C10H12Br8MnN6 (space group P-1); r2SCAN+rVV10; calculated least direct gap: 2.66 eV
Ce2ONTe (space group I-4m2); HSE06; calculated least direct gap: 0.41 eV
Cm4Se7S (space group P1); HSE06; calculated least direct gap: 1.57 eV; calculated band gap with spin-orbit coupling: 0.53 eV
CaCoP2O7 (space group P-1); GW (G0W0 from r2SCAN); calculated least direct gap: 4.95 eV; calculated band gap with spin-orbit coupling: 4.95 eV; quasiparticle weight at valence top: 0.73; quasiparticle weight at conduction bottom: 0.72